Within r²SCAN, the (10-10) surface of InSbSe2 (R-3m) (4.8 Å film) is found to have a surface energy of 0.19 J/m². Within PBEsol, the (110) surface of Mg3Zn2In (P4/mmm) (9.2 Å film) is found to have a surface energy of 0.78 J/m². Within HSE06, a (001)-oriented TaGe surface (P2_13, no. 198) (slab thickness = 12.7 Å) (remark: doubtful: it includes the strain energy of another functional's geometry) is found to have a surface energy of 2.11 J/m². a (100)-oriented Ta8Sn surface (I4/mmm, no. 139) (slab thickness = 4.9 Å) was studied in PET-MAD-S 1.6 (machine-learned potential), where its surface energy equals 3.12 J/m². The (010) surface of MgCd2S3 (Cmc21) (10.6 Å film) was studied in PET-OMAD-S (machine-learned potential), where its surface energy equals 0.44 J/m². The (100) surface of InGa2Al3P6 (C2) (11.7 Å film) was studied in PBEsol, where its surface energy equals 0.92 J/m². a (001)-oriented LiRuO3 surface (P2_1/m, no. 11) (slab thickness = 21.3 Å) was studied in r²SCAN, where its surface energy equals 0.91 J/m². Within r2SCAN+SOC, a (010)-oriented SrPtZn surface (Pnma, no. 62) (slab thickness = 8.9 Å) is found to have a surface energy of 0.94 J/m². The (100) surface of Ti5In2Sb (I4/mmm) (4.1 Å film) was studied in WC (remark: doubtful: it includes the strain energy of another functional's geometry), where its surface energy equals 1.57 J/m². The (010) surface of CrCo2 (Cmcm) (6.4 Å film) was studied in MEAM (force field), where its surface energy equals 1.94 J/m². a (010)-oriented Pb6Se5 surface (C2/m, no. 12) (slab thickness = 6.3 Å) was studied in MACE-MPA-0 (machine-learned potential), where its surface energy equals 0.38 J/m². Within r2SCAN+SOC, a (110)-oriented Ta5Cu surface (C2/m, no. 12) (slab thickness = 6.4 Å) (remark: doubtful: it includes the strain energy of another functional's geometry) is found to have a surface energy of 2.83 J/m². Within r²SCAN, the (010) surface of Ti3Ir2CuGaAl2 (Amm2) (12.4 Å film) is found to have a surface energy of 2.54 J/m². a (101)-oriented Nb3B2 surface (P4/mbm, no. 127) (slab thickness = 8.7 Å) was studied in r2SCAN+SOC (remark: doubtful: it includes the strain energy of another functional's geometry), where its surface energy equals 3.45 J/m². Within HISS, a (11-20)-oriented C40 vanadium disilicide surface (P6_222, no. 180) (slab thickness = 5.3 Å) (remark: doubtful: it includes the strain energy of another functional's geometry) is found to have a surface energy of 2.44 J/m². Within PBEsol, a (110)-oriented PtAu3 surface (Pmmm, no. 47) (slab thickness = 11.6 Å) is found to have a surface energy of 1.20 J/m². Within SG4, a (10-10)-oriented MgYSc2Zn4 surface (R-3m, no. 166) (slab thickness = 6.8 Å) (remark: doubtful: it includes the strain energy of another functional's geometry) is found to have a surface energy of 1.45 J/m². Within SevenNet-0 (machine-learned potential), a (110)-oriented MgHgSe2 surface (I-42d, no. 122) (slab thickness = 4.2 Å) is found to have a surface energy of 0.21 J/m². a (11-20)-oriented wurtsalt ZnZrN2 surface (slab thickness = 6.5 Å) was studied in PBEsol, where its surface energy equals 1.51 J/m². The (10-10) surface of MgAu4CuAl2 (R-3m) (5.1 Å film) was studied in HSE06 (remark: doubtful: it includes the strain energy of another functional's geometry), where its surface energy equals 0.82 J/m². a (110)-oriented LaCoPdSb2 surface (P4/nmm, no. 129) (slab thickness = 4.5 Å) was studied in MACE-MPA-0 (machine-learned potential), where its surface energy equals 0.73 J/m². Within r2SCAN+D3(BJ)+SOC, a (110)-oriented Fr2NaAsBr6 surface (Fm-3m, no. 225) (slab thickness = 15.6 Å) (remark: doubtful: it includes the strain energy of another functional's geometry) is found to have a surface energy of 0.23 J/m². a (100)-oriented SrScPd2Al surface (I-4m2, no. 119) (slab thickness = 6.4 Å) was studied in vdW-DF (remark: doubtful: it includes the strain energy of another functional's geometry), where its surface energy equals 1.08 J/m². Within GAM, a (11-20)-oriented ScAgGa surface (P6_3/mmc, no. 194) (slab thickness = 8.9 Å) (remark: doubtful: it includes the strain energy of another functional's geometry) is found to have a surface energy of 1.14 J/m². The (100) surface of ThCl4 (I41/a) (6.4 Å film) was studied in HSE06 (remark: doubtful: the cells may differ in a second way, such as a distortion that only some of them made, so their differences needn't come from the stated change), where its surface energy equals 0.05 J/m². Within r2SCAN+SOC, a (100)-oriented Ta2AuAl surface (I4/mmm, no. 139) (slab thickness = 7.8 Å) (remark: doubtful: it includes the strain energy of another functional's geometry) is found to have a surface energy of 2.34 J/m². a (010)-oriented Ta3Al surface (Cmcm, no. 63) (slab thickness = 9.5 Å) was studied in HSE06 (remark: doubtful: it includes the strain energy of another functional's geometry), where its surface energy equals 2.85 J/m². a (001)-oriented Rh4Pd surface (Immm, no. 71) (slab thickness = 13.5 Å) was studied in r2SCAN+D3(BJ), where its surface energy equals 3.13 J/m². Within HSE06, a (0001)-oriented Ni3Ti-type TiPt3 surface (slab thickness = 6.7 Å) (remark: doubtful: it includes the strain energy of another functional's geometry) is found to have a surface energy of 2.08 J/m². a (100)-oriented In3P2As surface (Pmn2_1, no. 31) (slab thickness = 4.2 Å) was studied in MACE-MPA-0 (machine-learned potential), where its surface energy equals 0.45 J/m². Within HSE06, a (010)-oriented HgZn3SSe3 surface (Cm, no. 8) (slab thickness = 8.0 Å) is found to have a surface energy of 0.29 J/m². The (110) surface of V2Mo (I4/mmm) (12.8 Å film) was studied in PBEsol, where its surface energy equals 2.83 J/m².